| Formula | Space group | Case | Functional | Result | experiment |
|---|---|---|---|---|---|
| rhombohedral ZnGeSe<sub>3</sub> | R-3 | - | r²SCAN+D3(BJ) | a-axis length 6.430 Å; c-axis lattice parameter 18.77 Å; density 5.557 g/cm3; ⟨d<sub>NN</sub>⟩ 2.407 Å; average distance from Ge to its 6 nearest neighbors 2.558 Å | - |
| tetragonal Sc<sub>4</sub>IrZn<sub>3</sub> | P4/mmm | - | r2SCAN meta-GGA | a-axis length 4.648 Å; c-axis lattice parameter 6.616 Å; density 6.601 g/cm3; ⟨d<sub>NN</sub>⟩ 2.839 Å | - |
| AgIn2Sn2 | Fmm2 | - | DFT (PBEsol) | a-axis length 4.636 Å; length of lattice vector b 4.683 Å; c-axis lattice parameter 21.94 Å; density 8.017 g/cm3; ⟨d<sub>NN</sub>⟩ 3.112 Å; average distance from Ag to its 12 nearest neighbors 3.101 Å | - |
| triclinic Mg<sub>4</sub>Si<sub>3</sub>GeN<sub>8</sub> | P1 | uniaxially strained by -1.2% along [010] | r2SCAN meta-GGA | a-axis length 5.034 Å; length of lattice vector b 5.263 Å; c-axis lattice parameter 6.529 Å; density 3.515 g/cm3; ⟨d<sub>NN</sub>⟩ 1.828 Å; minimum distance from Si to its nearest neighbors 1.736 Å | - |
| tetragonal ZrPd<sub>6</sub>Sb | P4/mmm | - | r2SCAN meta-GGA | a-axis length 5.680 Å; c-axis lattice parameter 3.999 Å; density 10.96 g/cm3; ⟨d<sub>NN</sub>⟩ 2.809 Å | - |
| monoclinic tungsten oxytribromide | C2/m | uniaxially strained by -2% along [100] | r²SCAN+rVV10 | a-axis length 12.82 Å; length of lattice vector b 3.759 Å; c-axis lattice parameter 11.27 Å; density 6.003 g/cm3; ⟨d<sub>NN</sub>⟩ 2.245 Å; minimum distance from Br to its nearest neighbors 2.413 Å | unstrained WOBr3 (phase not stated): density 5.87 g/cm³ |
| tetragonal Fe<sub>6</sub>AlGe | P4/mmm | - | r2SCAN meta-GGA | a-axis length 3.648 Å; c-axis lattice parameter 7.309 Å; density 7.423 g/cm3; ⟨d<sub>NN</sub>⟩ 2.579 Å | - |
| orthorhombic CsRbTe<sub>2</sub> | Pmc2<sub>1</sub> | +1% isotropic strain within the (001) plane | HSE06 hybrid DFT | a-axis length 5.041 Å; length of lattice vector b 6.266 Å; c-axis lattice parameter 11.35 Å; density 4.389 g/cm3; ⟨d<sub>NN</sub>⟩ 3.284 Å; minimum distance from Rb to its nearest neighbors 3.694 Å | - |